Computed values

Crystal, Symmetry, System, Method, Ionisation energy [eV]
rhombohedral ordered Mg0.5Zn0.5O, R-3m, "(10-10) surface, 3.5 Å slab", PBE0@PBE, 7.17
rhombohedral GaAlO3, R-3, "(0001) surface, 4.5 Å slab", PBE, 5.88